Computed values

With r2SCAN, we obtain for ordered In0.75Ga0.25 (No. 139) an average DOS within approximately ±0.2 eV of the Fermi level of 0.409 states/eV per atom, an unscreened plasma energy averaged over polarisation directions of 10.34 eV, a basal-plane Drude plasma energy ħω_p of 10.26 eV, a c-axis Drude plasma frequency of 10.50 eV, an orientation-averaged ρλ product of 7.395 10⁻¹⁶ Ω m² and a basal-plane resistivity scaling figure of merit (ρ0λ) of 7.546 10⁻¹⁶ Ω m². With vdW-DF-cx, we obtain for PtZn2Cu4 (I4/mmm) an average DOS within approximately ±0.2 eV of the Fermi level of 0.199 states/eV per atom. With PBEsol, we obtain for Co1 O6 Pb1 Ru1 (No. 149) (at a pressure of 8 GPa) an average DOS within approximately ±0.2 eV of the Fermi level of 0.464 states/eV per atom, a spin polarization around the Fermi energy of 26.51 % and a largest on-site spin moment of 0.522 Bohr magnetons. Calculations on N2 Sn1 Y2 (No. 139) with r2SCAN yield an average DOS within approximately ±0.2 eV of the Fermi level of 0.143 states/eV per atom, an unscreened plasma energy averaged over polarisation directions of 4.228 eV, a basal-plane Drude plasma energy ħω_p of 5.073 eV, a basal-plane resistivity scaling figure of merit (ρ0λ) of 17.99 10⁻¹⁶ Ω m² and a c-axis resistivity–mean free path product of 222.7 10⁻¹⁶ Ω m². Calculations on PtAu2 (Cmcm) with TM yield an average DOS within approximately ±0.2 eV of the Fermi level of 0.370 states/eV per atom. Calculations on Sc2HfIr2 (P-3m1) (+2.25% uniaxial strain along [11-20], other dimensions held) with HSE06 yield an average DOS within approximately ±0.2 eV of the Fermi level of 0.521 states/eV per atom, an energy difference ΔE with respect to the unstrained lattice of 6.771 meV atom⁻¹ and a longitudinal stress in uniaxial tension (+) or compression (−) of 4.763 GPa. Calculations on Ag1 F5 Fr1 (No. 12) ((010)-plane biaxial strain: +2%, cell clamped out of plane) with HISS yield an average DOS within approximately ±0.2 eV of the Fermi level of 0.058 states/eV per atom. With revTPSS, we obtain for Ru1 Sc1 Zn2 (No. 139) (cell parameters taken from YRuZn2) an average DOS within approximately ±0.2 eV of the Fermi level of 0.453 states/eV per atom and a mean carrier speed at the Fermi energy of 5.434 10⁵ m/s. Calculations on Au1 Ta1 (No. 67) with SG4 yield an average DOS within approximately ±0.2 eV of the Fermi level of 0.747 states/eV per atom and a mean carrier speed at the Fermi energy of 4.761 10⁵ m/s. Calculations on Co1 Cr1 Ta2 (No. 225) (cell parameters taken from Ta2CrRu) with PBEsol yield an average DOS within approximately ±0.2 eV of the Fermi level of 0.666 states/eV per atom, a mean carrier speed at the Fermi energy of 3.201 10⁵ m/s, a spin polarization around the Fermi energy of 56.07 % and a largest on-site spin moment of 1.021 Bohr magnetons. Calculations on BaNiSn3 (I4mm) with r2SCAN yield an average DOS within approximately ±0.2 eV of the Fermi level of 0.364 states/eV per atom. With rSCAN, we obtain for Sc2NiZn3 (R-3m) an average DOS within approximately ±0.2 eV of the Fermi level of 0.624 states/eV per atom. With PBEsol, we obtain for Li2Ga (Cmcm) (+2% uniaxial strain along [010], other dimensions held) an average DOS within approximately ±0.2 eV of the Fermi level of 0.242 states/eV per atom, an energy difference ΔE with respect to the unstrained lattice of 1.074 meV atom⁻¹ and a longitudinal stress in uniaxial tension (+) or compression (−) of 1.016 GPa. With r2SCAN, we obtain for Ag1 Al1 Ga2 Y1 (No. 119) an average DOS within approximately ±0.2 eV of the Fermi level of 0.195 states/eV per atom, a GH of 56.39 GPa, a Young's modulus E in the Hill approximation of 140.1 GPa, an elastic constant C11 of 156.4 GPa, an elastic constant C12 of 48.51 GPa and an elastic constant C13 of 56.12 GPa. Calculations on Nb1 Pt2 (No. 71) (+2% uniaxial deformation along [010]) with rMS-RPBEl yield an average DOS within approximately ±0.2 eV of the Fermi level of 0.506 states/eV per atom, a mean carrier speed at the Fermi energy of 6.550 10⁵ m/s, an energy difference ΔE with respect to the unstrained lattice of 4.491 meV atom⁻¹ and a longitudinal stress in uniaxial tension (+) or compression (−) of 4.758 GPa. With PBEsol, we obtain for LaMo2Si2C (P4/mmm) (+2.4% uniaxial strain along [110], other dimensions held) an average DOS within approximately ±0.2 eV of the Fermi level of 0.472 states/eV per atom, an energy difference ΔE with respect to the unstrained lattice of 9.230 meV atom⁻¹ and a longitudinal stress in uniaxial tension (+) or compression (−) of 7.427 GPa. Calculations on Ag3 Mg2 Ni1 (No. 166) (cell parameters taken from Mg2NiCu3) with r2SCAN yield an average DOS within approximately ±0.2 eV of the Fermi level of 0.334 states/eV per atom. Calculations on Ni2SnSb (P-6m2) (-1.2% biaxial strain in the (0001) plane) with PBEsol yield an average DOS within approximately ±0.2 eV of the Fermi level of 0.482 states/eV per atom, a mean carrier speed at the Fermi energy of 6.588 10⁵ m/s, an unscreened plasma energy averaged over polarisation directions of 6.207 eV, a basal-plane Drude plasma energy ħω_p of 6.744 eV, a c-axis Drude plasma frequency of 4.960 eV and an orientation-averaged ρλ product of 9.369 10⁻¹⁶ Ω m². Calculations on Ir1 Ta1 (No. 63) with BEEF-vdW yield an average DOS within approximately ±0.2 eV of the Fermi level of 0.625 states/eV per atom and a mean carrier speed at the Fermi energy of 3.950 10⁵ m/s. Calculations on Au1 Ca4 Cu1 (No. 97) with r2SCAN+SOC yield an average DOS within approximately ±0.2 eV of the Fermi level of 0.677 states/eV per atom. Calculations on C1 Si7 (No. 115) (+0.5% biaxial strain parallel to (001)) with WC yield an average DOS within approximately ±0.2 eV of the Fermi level of 0.045 states/eV per atom. With r2SCAN+SOC, we obtain for YbPdAg4 (F-43m) (on the lattice of YbPdCu4) (remark: doubtful) an average DOS within approximately ±0.2 eV of the Fermi level of 1.404 states/eV per atom. Calculations on Bi1 Nb1 Ti1 V1 (No. 139) (-0.5% biaxial strain parallel to (100)) with MGGAC yield an average DOS within approximately ±0.2 eV of the Fermi level of 0.705 states/eV per atom. Calculations on Ag1 Cu2 In1 S4 (No. 121) (cell parameters taken from AgCu2GaS4) with PBEsol+D3(BJ) yield an average DOS within approximately ±0.2 eV of the Fermi level of 0.561 states/eV per atom.